[HSE06] pyrochlore Lu2O7Ti2: computed E_gap = 4.32 eV
[SevenNet-0 (machine-learned potential)] CrSe2 (Pa-3): atomic volume = 19.5 A^3/atom
[rVV10] Al2S2Te (C2/m, No. 12): electron effective mass m* = 0.65 m_e
[PET-MAD-S 1.6 (machine-learned potential)] Fr2CaTe2 (Ibam): lowest zone-centre optic mode frequency (negative when imaginary) = 24.32 cm^-1